## non-crystalline C₅₈H₄₂ (mass density 1.944 g cm⁻³)
r2SCAN+rVV10 results
remark: a learned potential made the glass
Young's modulus: 140 GPa
mean coordination: 3.41
mean bond length: 1.465 Å
formation energy: 0.180 eV/atom
pressure: 11 GPa